Relaxed structures from a DFT study of the reaction SiH3Cl* → SiH3* + Cl* on Si-terminated C54-TiSi2(111) precovered with 15.4 F per nm²

They can include metastable forms and reference structures, such as a clean host or a free molecule. Learned potentials proposed many of the starting structures, and made any amorphous part.

A slab (F21Si48Ti24), relaxed in rev-vdW-DF2 with the first 30 atoms held:
93
Lattice="11.8869 0 0 -3.2621 11.4608 0 0 0 25" pbc="T T F"
Si 0.07 2.651 6
Si 6.014 2.651 6
Si 2.945 6.471 6
Si 8.889 6.471 6
Si -0.123 10.292 6
Si 5.82 10.292 6
Si 3.042 1.896 6.934
Si 8.986 1.896 6.934
Si -0.026 5.716 6.934
Si 5.917 5.716 6.934
Si 2.849 9.536 6.934
Si 8.792 9.536 6.934
Ti 5.072 0.384 7.256
Ti 11.016 0.384 7.256
Ti 2.004 4.204 7.256
Ti 7.947 4.204 7.256
Ti -1.065 8.024 7.256
Ti 4.879 8.024 7.256
Ti -0.968 3.448 8.19
Ti 4.975 3.448 8.19
Ti 1.907 7.269 8.19
Ti 7.85 7.269 8.19
Ti -1.162 11.089 8.19
Ti 4.782 11.089 8.19
Si 1.062 1.936 8.512
Si 7.005 1.936 8.512
Si 3.937 5.757 8.512
Si 9.88 5.757 8.512
Si 0.868 9.577 8.512
Si 6.812 9.577 8.512
Si 4.021 1.184 9.417
Si 9.956 1.2 9.405
Si 0.928 5.038 9.402
Si 6.891 5.041 9.422
Si 3.819 8.845 9.427
Si -2.166 8.852 9.465
Si 2.861 3.451 9.649
Si -0.217 7.316 9.639
Si 8.833 3.456 9.668
Si 5.754 7.28 9.681
Si 2.729 11.111 9.722
Si 8.655 11.088 9.71
Si 8.747 6.431 10.604
Si 5.697 10.29 10.641
Si 0.079 2.725 10.733
Si 6.02 2.687 10.706
Si 2.875 6.52 10.678
Si -0.118 10.322 10.685
Ti 4.801 4.909 10.901
Ti 2.006 1.177 10.975
Ti 7.98 1.18 11.013
Ti -1.093 4.972 10.96
Ti 1.901 8.837 11.063
Ti 7.848 8.884 11.28
Si 3.907 2.64 11.809
Ti 10.879 0.305 11.897
Si 9.861 2.718 11.871
Ti 1.907 4.222 11.918
Ti 7.824 4.25 11.926
Si 0.793 6.494 11.921
Ti 4.952 0.322 11.971
Si 6.635 6.475 11.952
Ti -1.254 8.009 11.961
Ti 4.714 7.991 11.962
Si -1.92 10.559 12.221
Si 3.975 10.492 12.295
F 8.872 8.124 12.882
F 7.302 10.148 12.932
Si 4.551 5.425 13.251
Si 1.44 1.652 13.396
Si 7.249 1.75 13.364
F 1.463 5.807 13.377
F 1.931 8.658 13.424
Si 10.34 5.218 13.457
F 0.792 10.794 13.648
F 1.348 3.315 13.736
F 6.944 3.384 13.677
F 3.815 6.864 13.68
Si 0.349 9.146 13.696
F -0.158 1.28 13.789
F 5.71 1.25 13.841
F 8.688 5.179 13.765
F -2.013 10.44 13.875
F -1.254 6.719 14.086
F 5.555 8.507 14.098
Si 4.892 9.972 14.441
F -1.028 4.264 14.635
F 2.261 1.278 14.714
F 8.054 1.446 14.719
F 4.889 4.882 14.713
F 6.057 10.707 15.218
F 0.204 8.942 15.267
F 3.734 9.701 15.496
